DFT results

We ran r2SCAN on the Mo Σ27(552) grain boundary and found that its interfacial energy of the grain boundary is 2.26 J m⁻², its excess volume is 0.291 Å and its RA product is 0.682 fΩ m².
We ran PET-MAD (a learned potential) on the Cu Σ5(310) grain boundary and found that its interfacial energy of the grain boundary is 0.946 J m⁻² and its excess volume is 0.297 Å.
When a (20-21) grain-boundary interface in ruthenium is calculated with r2SCAN (relaxing), the interfacial energy of the grain boundary is 1.02 J m⁻², the excess volume is 0.111 Å and the RA product is 0.4733 fΩ m².